The nitrogen interstitial in nickel (space group Fm-3m) (ferromagnetic, lowest-energy site, N coordinated by 6 Ni, referenced to NH3 with H2 released) was studied in RPBE (remark: this method missed its lab check on heats of solution), where its solution energy E_sol excluding zero-point energy equals 1.94 eV and its E_sol (with ZPE) equals 1.54 eV.
interstitial O in amorphous In-Ga-Zn oxide (In:Ga:Zn = 2:1:3) (at a site where it rests at charge 0 as a peroxide ion, with O bonded to Zn at 1.95 Å, Zn at 2.13 Å, In at 2.24 Å, and O bonded to Zn at 2.02 Å, Ga at 2.16 Å, Zn at 2.47 Å, Fermi level at the conduction band minimum, against ½O2) was studied in HSE06 hybrid DFT (remark: a learned potential made the glass; not checked against measurements, and a related check on crystals missed; one site in one model), where its formation energy in charge state 0 equals 0.82 eV.